Calculated properties

rev-vdW-DF2 predicts that NiCl adsorbed on Ni/Si-terminated NiSi(111) precovered with 5.2 I per nm² (1.16 nm² cell) (remark: this method missed its lab check on clean surfaces; the layer rearranges into a higher form than its reference, and a lower one may exist) has an energy of formation from Ni(s), HCl(g) and H2(g) of -1.33 eV and a ΔE_ads relative to the clean surface (positive = weaker adsorption) of 0.57 eV.
harmonic transition-state theory on RPBE//rev-vdW-DF2 gives the reaction Pt(CH3)3(Cp)* → Pt(CH2)(CH3)2(Cp)* + H* on Si-terminated PtSi(011) (axes b < a < c) precovered with 15.8 Si per nm² (surface cell area 1.58 nm²) (remark: the search may have missed a lower arrangement of the layer; may be too fast, as any rise to the separated fragments isn't counted; the reactant is unbound in this method, so this means little) a log10 of the forward rate coefficient in s⁻¹ at 200 °C of -4.8, a log10 of the forward rate coefficient in s⁻¹ at 300 °C of -1.8 and a log10 of the forward rate coefficient in s⁻¹ at 400 °C of 0.4.
LAK on r²SCAN geometries gives an O atom (bonded to 4 In; 2.52 Å from the defect) at interstitial H (charge -1; as H on metal; nearest metals In at 1.9 Å, In at 2.0 Å, Ga at 2.7 Å, In at 3.2 Å and In at 3.2 Å) in a-In-Ga-O (cation ratio In:Ga = 3:1) (remark: such values missed their lab check; a learned potential made the glass; usually not the lowest form at this charge; includes a lasting rearrangement of the glass) a ¹⁷O quadrupole coupling constant (C_Q) of 2.47 MHz.
r²SCAN gives a Si–Li defect pair (Si_{Zn}–Li_{Zn}) in B4 zinc monoxide (charge state +1, Cs symmetry) (remark: further local modes may be missing) a ⟨d(Si–O)⟩ over 4 O neighbors of the defect Si of 1.661 Å, a ⟨d(Li–O)⟩ over 3 O neighbors of the defect Li of 1.933 Å and a net integrated spin magnetization of 0 Bohr magnetons.
r²SCAN ΔSCF on r²SCAN+rVV10 geometries predicts that a Se atom (bonded to 2 H, and to Ti of the surface) of intact adsorbed H2Se on bare TiN (100) substrate (adsorbed at a surface density of 0.86 × 10¹⁴ per cm²) (remark: its lab check passed, but had no case like this; its calibration, in a metal, may not carry over) has a binding energy of the Se 3d5/2 photoemission line (zero at the Fermi level, calibrated using one measured line) of 56.91 eV.
PBEsol on rescaled r²SCAN geometries gives a freestanding (111) thin film (t = 1.09 nm) of Nb3Al (triniobium aluminide) (space group #223) (15-atomic-layer slab, Al termination on both surfaces, 300 K, current ∥ [1-21]) (remark: not checked against measurements) a width-normalised Sharvin conductance G_Sh/W of 3.29 G₀/nm, a specific ballistic conductance G_b/A of 0.236 ×10¹⁵ S/m², a specific ballistic conductance (G/A) divided by its bulk value of 0.236 and an electrical conductivity normalized to the bulk value for the same constant relaxation time of 0.110.
rev-vdW-DF2 predicts that an ordered monolayer of the thiol C12H26S (R-SH → RS* + ½ H2, R = dodecyl) on pristine Ni(111) (grafting density 5.5 molecules/nm², 2 per simulation cell) (remark: not checked against measurements) has a bare-surface work function Φ_0 of 5.37 eV.
r²SCAN+rVV10 gives a gain peak (mostly the N-C stretch of CH2 bonded to C and N) in the infrared difference spectrum (after less before, reacting groups only, field normal to the surface, 20 cm-1 line width) of the step N-H* + Hf(NEtMe)4 → N-Hf(NEtMe)3* + HNEtMe on silicon (100)-(2×1) surface with one NH2 group and one hydrogen atom per dimer and the groups lined up on one side of the row (cell area 1.2 nm²) (remark: not checked against measurements; the product may have lower forms) an integrated absorption intensity A gained per cell, as for one IR line of equal height of 9.6 km/mol.
DD-RSH-CAM gives Bi on the S site (Bi_{S}) in stibnite (antimony(III) sulfide) (4c site, 3-fold coordinated by antimony, average site–Sb distance 2.75 Å) (remark: spin-orbit coupling matters here, and is left out; a charge may not be stable; an unsure finite-size correction; this method missed its lab check) an ε(7+/5+) − E_v of 0.06 eV and an E_c − ε(7+/5+) of 1.76 eV.
HSE06 predicts that Bi on the Ga site (Bi_{Ga}) in wurtzite gallium mononitride (in the q = +2 charge state) (remark: from a small supercell, whose images affect the defect strongly) has a minimum principal value of the onsite force-constant tensor Φ_ii of the bismuth atom of 27.5 eV/Å², a Bi self-force constant in the principal direction of intermediate stiffness of 29.9 eV/Å² and an on-site IFC of Bi (stiffest axis) of 29.9 eV/Å².
LAK ΔSCF on r²SCAN geometries predicts that an O atom (neighbours Ga at 1.86 Å (which has 4 O), Ga at 1.92 Å (3 O), Ga at 1.92 Å (5 O); 3.08 Å from the defect) at an O vacancy holding one H (charge -1; as H on metal; the missing O was bonded to 3 Ga; nearest metals Ga at 1.5 Å, Ga at 1.8 Å, Ga at 2.2 Å, Ga at 3.3 Å and Ga at 3.4 Å) in Ga2O3 (amorphous) (remark: not checked against measurements; a learned potential made the glass; metals trap two of the electrons; without the cell's charged background, about 0.2 eV higher per unit of positive charge) has a core-electron binding energy shift ΔCEBE of O 1s from the O mean in the defect-free film of -0.29 eV.
r²SCAN predicts that ZrO2 (polar orthorhombic, No. 29) doped with Ga and V on 3.12% and 3.12% of the cation sites respectively (σ = 0, single SQS configuration, Zr30GaVO64) (remark: not checked against measurements) has an average high-frequency dielectric constant ε_∞ of 5.09.
r²SCAN+rVV10 predicts that the removal of one surface atom as AuI3(g) on initially bare Au(100), after adsorbing 8.9 I per nm² (1.34 nm² cell) (remark: not checked against measurements; a rebuilt layer, which a real surface needn't reach; an upper bound) has a minimum removal energy over the sites sampled, any ligands coming from the surface of 1.98 eV.
HSE06 predicts that Zn on the Ge site (Zn_{Ge}) in tetragonal germanium oxide (charge +1, spin 3/2, about C2h symmetry, nucleus: O with 3 Ge at 1.87 to 1.92 Å, 2.54 Å from the atom with the most spin, mean of 4 alike) has a ¹⁷O A-tensor eigenvalue of smallest magnitude of 0.98 MHz, a ¹⁷O A-tensor eigenvalue of intermediate magnitude of 1.11 MHz, a ¹⁷O A-tensor eigenvalue of largest magnitude of -5.44 MHz and a core spin-polarisation contribution to A_iso(¹⁷O) of 1.65 MHz.
PBEsol on r²SCAN geometries predicts that Ni migration by the vacancy mechanism in ScAl (space group Pm-3m) (on Sc's site, paired with a vacancy of Sc) (remark: the same calculation in r2SCAN missed its lab check; the whole cell distorts, so it may depend on the cell's size; may not be converged with the cell's size; an upper bound) has a diffusion activation energy at constant vacancy concentration of 1.72 eV.
LAK on r²SCAN geometries gives an O atom (bonded to 2 Ga and 1 Zn; 3.45 Å from the defect) at an O vacancy (charge +2; the missing O was bonded to 1 In, 1 Ga and 2 Zn; nearest metals Ga at 2.5 Å, In at 2.6 Å, Zn at 2.6 Å, Zn at 3.4 Å and Ga at 3.5 Å) in amorphous multicomponent oxide with In, Ga and Zn cations in a mole ratio of 1:2:1 (remark: such values missed their lab check; a learned potential made the glass) a ¹⁷O quadrupole coupling constant (C_Q) of 4.68 MHz.
r²SCAN+rVV10 gives one Xe atom in standard-density a-SiO2 network prepared by the bond-switch technique (at rest in the lowest-energy site of one cell, centered 3.22 Å from the nearest atom of the pristine glass, shortest contact Xe–O 3.30 Å) (remark: the glass is a bond-switching model) a highest harmonic frequency of the guest (host atoms fixed) of 80 cm^-1, an ω_harm of the guest (2nd highest mode, fixed host) of 40 cm^-1 and a 3rd highest harmonic frequency of the guest (host atoms fixed) of 40 cm^-1.
PBEsol on rescaled r²SCAN geometries predicts that a freestanding (112) thin film (t = 0.81 nm) of Pt2Si (diplatinum silicide) (space group #139) (at 300 K, for charge transport in the [1-10] direction in a slab of 4 atomic planes) (remark: not checked against measurements) has a conductance per unit width in the ballistic limit (Fermi energy shifted by -0.2 eV) of 6.13 G₀/nm, a conductance per unit width in the ballistic limit (Fermi energy shifted by -0.1 eV) of 6.17 G₀/nm, a conductance per unit width in the ballistic limit (Fermi energy shifted by +0.1 eV) of 5.85 G₀/nm and a conductance per unit width in the ballistic limit (Fermi energy shifted by +0.2 eV) of 6.06 G₀/nm.
HISS gives oxygen-vacancy–hydrogen complex near the interface of an amorphous Al2O3 film on amorphous SiO2 (a-Al2O3 side of interface 1, d = 5.2 Å) (remark: one site in one model; includes a wider rearrangement of the stack; a lower structure may be missing; the passivant doesn't stay bonded at the defect; its depth differs with its charge; not checked against measurements) a binding energy with respect to atomic H (positive = exothermic binding) at E_F = E_V of amorphous Al2O3 of 6.67 eV and a H binding energy with E_F at midgap of a-Al2O3 (free-atom reference, positive = bound) of 3.42 eV.
r²SCAN+rVV10 with HSE06 band edges gives H on the As site (H_{As}) in ordered AlSb0.5As0.5 (space group #115) (ordered alloy) (remark: spin-orbit coupling matters here, and is left out; a lower state may be missing) an ε(2+/0) − E_v of 0.37 eV and an E_c − ε(2+/0) of 0.96 eV.
r²SCAN+rVV10//rev-vdW-DF2 predicts that CHCHC(ads) → CHCC(ads) + H(ads) on clean Si-terminated ZrSi2(021), axes c < a < b (remark: not checked against measurements) has a reaction energy at infinite separation of the adsorbed species of 0.15 eV.
HSE06 on r²SCAN geometries predicts that an O atom (bonded to 2 Ga and 1 Zn; 3.91 Å from the defect) at interstitial H (charge -1; as a hydroxyl; nearest metals Ga at 2.4 Å, Zn at 2.5 Å, Zn at 2.6 Å, Zn at 2.6 Å and Ga at 2.7 Å) in a-Ga-Zn-O (cation ratio Ga:Zn = 2:1) (remark: such values missed their lab check; a learned potential made the glass; metals trap two of the electrons; includes a lasting rearrangement of the glass) has a ¹⁷O quadrupole coupling constant (C_Q) of 5.64 MHz.
r²SCAN gives an O atom (bonded to 3 In and 1 Zn; 2.74 Å from the defect) at interstitial H (charge -1; as a hydroxyl; nearest metals Zn at 2.6 Å, In at 2.7 Å, Ga at 2.8 Å, In at 2.9 Å and In at 2.9 Å) in amorphous In-Ga-Zn oxide (In:Ga:Zn = 5:1:6) (remark: not checked against measurements; a learned potential made the glass; it may ionize in a larger cell; metals trap two of the electrons, and in HSE06 such forms are almost never as stable as charge +1; without the cell's charged background, about 0.2 eV higher per unit of positive charge; with the core hole its sign may differ) an initial-state O 1s core-level shift (CLS) from the mean O binding energy in the defect-free film of -0.44 eV and a defect-induced initial-state shift in the O 1s binding energy of the same atom of -0.12 eV.
PBEsol gives randomly distributed substitutional Ta on Mo sites in Mo (molybdenum) (space group #229) (c = 25.0/100 per lattice site) a Fermi-level DOS per atom of 0.47 states/(eV atom).
r²SCAN on r²SCAN+rVV10 geometries predicts that a surface Si atom (bonded to Si and Ge, and to O of the adsorbate; 0.6 Å below the adsorbate-free surface's top heavy atom) beside reacted O3 (split into 3 × O (on Si)) on buckled-dimer Si0.5Ge0.5(100)p(2×2) surface without adsorbates (adsorbed at a surface density of 0.82 × 10¹⁴ per cm²) (remark: one random arrangement of the alloy; other products may be lower; less sure, as electrons probably drifted into a level that the hole pulls down) has a Bader charge on Si in the core-hole state, including the charge of the hole of 0.34 e.
r²SCAN+rVV10 predicts that the reaction GeH2(g) + H* → GeH3* (insertion in a surface bond) at a surface Sn atom next to Ge on hydrogen-covered germanium (001) 2×1 surface (2.56 nm² surface cell) (remark: not checked against measurements) has an energy of adsorption before reaction, with negative values for bound states of -1.08 eV and a reaction energy relative to the separated reactants of -2.51 eV.
r²SCAN gives an O atom (bonded to 3 In and 1 Zn; 2.82 Å from the defect) at an O vacancy holding two H (charge +2; as one H on metal and a hydroxyl; the missing O was bonded to 3 In and 1 Zn; nearest metals Zn at 1.9 Å, In at 2.1 Å, In at 2.2 Å, Ga at 3.7 Å and In at 3.8 Å) in amorphous multicomponent oxide with In, Ga and Zn cations in a mole ratio of 2:1:2 (remark: such values missed their lab check; a learned potential made the glass) a ¹⁷O quadrupole coupling constant (C_Q) of -3.30 MHz and an EFG asymmetry parameter η of 0.36.
r²SCAN gives MgZnO2 (Pmc21) with F on 3.12% of the O sites (1.3×10²¹ cm⁻³) (ordered alloy, periodic array of neutral dopants, site beside 2 Mg and 2 Zn, at the undoped r2SCAN lattice, site symmetry m) (remark: not checked against measurements; another form is close in energy, and other methods may prefer it) an average bond length around F of 2.151 Å, a shortest F nearest-neighbor distance of 2.004 Å, a longest F nearest-neighbor bond length of 2.293 Å, an off-centre displacement of fluorine of 0.12 Å, an average distance from the original host atom to its nearest neighbors before substitution of 1.977 Å and an average linear lattice strain if the cell were allowed to relax of 0.346 %.
harmonic transition-state theory on r²SCAN+rVV10//rev-vdW-DF2 predicts that the reaction Al(N(CH3)2)2F* → Al(N(CH3)2)F* + N(CH3)2* on Al/Ru-terminated RuAl(110) (remark: the same calculation in rev-vdW-DF2 missed its lab check on barriers; the slab's lower magnetic state isn't used) has a log10 of the forward rate coefficient in s⁻¹ at 200 °C of 6.8, a log10 of the forward rate coefficient in s⁻¹ at 300 °C of 7.8, a log10 of the forward rate coefficient in s⁻¹ at 400 °C of 8.5, a log10 of the backward rate constant in site⁻¹ s⁻¹ at 300 °C and unit coverages of 10.6 and a log10 of the reactive sticking coefficient at 300 °C of 0.0.
HSE06 (partly with r²SCAN force constants) + T-matrix and Boltzmann transport predicts that I on the C site (I_{C}) in 3C-carborundum (N_defect = 1e20 cm^-3, charge state +1, free-carrier scattering omitted) (remark: the same calculation in r2SCAN missed its lab check on dopants that give free carriers; the defect's scattering is probably a little low; may not be converged in the phonon mesh; from a small supercell, whose images affect the defect strongly) has a phonon thermal conductivity degradation (T = 300 K) of 67 % and a defect contribution to the thermal resistivity at 300 K of 3.7 m K/kW.
CCSD(T)//ωB97X-D3(BJ) gives gaseous ZrF3(NMe2) (name: (dimethylamido)trifluorozirconium) (remark: not checked against measurements) a vertical ionization energy of 9.26 eV, an adiabatic ionisation energy of 8.59 eV, an adiabatic electron affinity E_ea of 0.25 eV and an anion VDE of 1.46 eV.
PBEsol predicts that the band of the Si-N stretch of NH2 bonded to Hf and Si (one mode per cell) at the reacting site after the step N-H* + Hf(NMe2)4 → N-Hf(NMe2)3* + HNMe2 on β-Si3N4(0001) with surface densities of 6.0 nm⁻² for NH2 and 6.0 nm⁻² for NH (cell area 1.5 nm²) (remark: not checked against measurements; the product may have lower forms) has an integrated IR absorption intensity per cell, polarised along the surface normal of 57 km/mol.